Σ15 (5-12)[11-2] symmetric tilt grain boundary in fcc Au
functional: r²SCAN + Landauer transport
remark: this method missed its lab check
resistance-area product: 0.215 fΩ m²
average electron reflection coefficient: 16.0 %
Landauer–Büttiker conductance per unit area: 0.7436 ×10¹⁵ S/m²

asymmetric 61° (2 4 -3)/(-1 -5 3) GB in C54-phase TiSi2, a-axis shortest, c-axis longest
functional: PBEsol + Landauer transport
remark: the same calculation in r2SCAN missed its lab check on pure metals' clean boundaries
resistance-area product: 2.12 fΩ m²
mean reflection coefficient for electrons arriving from the (2 4 -3) grain: 57.4 %
mean reflection coefficient for electrons arriving from the (-1 -5 3) grain: 56.7 %
Landauer–Büttiker conductance per unit area: 0.2687 ×10¹⁵ S/m²

hcp Ru(0001) / 7.3 N atoms per nm² / CsCl-type NiAl(110) junction, stacking listed from the bottom, 13:7 coincidence supercell, up to 1.1% strain, close-packed rows aligned
functional: r²SCAN + Landauer transport
remark: this method missed its lab check on sharp joins of pure metals; an idealized interface; a lower structure may exist
resistance-area product: 1.54 fΩ m²
R̄ (incident from bottom Ru): 74.5 %
⟨R⟩ from the top NiAl side: 58.1 %
Landauer–Büttiker conductance per unit area: 0.4305 ×10¹⁵ S/m²

fcc Ir(111) / Rh2Si-terminated MnP-type RhSi(101) junction, stacking listed from the bottom, 12:3 coincidence supercell, up to 1.8% strain, close-packed rows aligned
functional: PBEsol + Landauer transport
remark: the same calculation in r2SCAN missed its lab check on sharp joins of pure metals; an idealized interface; may not be converged; sensitive to the cell, as the crystal has few channels
resistance-area product: 5.71 fΩ m²
R̄ (incident from bottom Ir): 93.8 %
⟨R⟩ from the top RhSi side: 40.6 %
Landauer–Büttiker conductance per unit area: 0.1177 ×10¹⁵ S/m²

D513 Ni2Al3(11-20) / 7.4 Cl atoms per nm² / D513 Ni2Al3(11-20) junction, bottom layer named first, in-plane close-packed directions parallel
functional: PBEsol + Landauer transport
remark: the same calculation in r2SCAN missed its lab check on sharp joins of pure metals; an idealized interface; a lower structure may exist
resistance-area product: 3.42 fΩ m²
average electron reflection coefficient: 67.0 %
Landauer–Büttiker conductance per unit area: 0.1956 ×10¹⁵ S/m²

the fcc Cu(111) / 15 atomic planes of N-terminated rock-salt TiN(111) / fcc Cu(111) junction, listed from the bottom up, matched at 13:9:13 surface cells, strained by up to 1%, each crystal's close-packed rows turned from the last one's by 14° then 14°, the two leads aligned
functional: LAK + Landauer transport
remark: the same calculation in r2SCAN missed its lab check on sharp joins of pure metals; an idealized interface
resistance-area product: 3.10 fΩ m²
average electron reflection coefficient: 77.6 %
Landauer–Büttiker conductance per unit area: 0.2505 ×10¹⁵ S/m²

Σ39 (111) twist grain boundary in fcc Ir
functional: PBEsol + spin-orbit coupling + Landauer transport
remark: the same calculation in r2SCAN missed its lab check
resistance-area product: 0.460 fΩ m²
average electron reflection coefficient: 45.5 %
Landauer–Büttiker conductance per unit area: 0.9888 ×10¹⁵ S/m²

asymmetric 61.9° grain boundary (1 -5 5)/(-7 -1 1) (Σ17) in L12 Al3Sc
functional: r²SCAN + Landauer transport
remark: this method missed its lab check on pure metals' clean boundaries; may depend on the cell's size; a form of nearly equal energy has another resistance
resistance-area product: 1.77 fΩ m²
mean reflection coefficient for electrons arriving from the (1 -5 5) grain: 49.8 %
mean reflection coefficient for electrons arriving from the (-7 -1 1) grain: 50.6 %
Landauer–Büttiker conductance per unit area: 0.2843 ×10¹⁵ S/m²